DFT results

initially unpassivated, dimerized germanium (100) in the buckled p(2×2) structure, after adsorbing 3.1 nitrogen atoms per nm² (1.28 nm² cell) was studied in r2SCAN+rVV10 (remark: a rebuilt layer, which a real surface needn't reach; from a provisional projection), where its mean ICOHP of the intact back bonds to Ge before the modification (surface Ge bonded to 1 N of the added atoms) equals -4.83 eV and its mean ICOHP of the intact back bonds to Ge after the modification (surface Ge bonded to 1 N of the added atoms) equals -4.77 eV.